Simulation summary

orthorhombic Ba₂In₂O₅, zinc dopant on an indium site (6-fold site), 1 of 8 replaced; PBEsol (remark: doubtful: the moment doesn't fit the electron count, so bands are partly filled on this k-mesh); M_tot per cell: 0.666 μ_B; maximum local spin moment: 0.095 μ_B
Hg₇STe₆ (space group I4̄m2), neutral mercury antisite on the tellurium site (site 3 of 3), 28-atom supercell; PBEsol (remark: doubtful: the moment doesn't fit the electron count, so bands are partly filled on this k-mesh); M_tot per cell: 0.760 μ_B; maximum local spin moment: 0.049 μ_B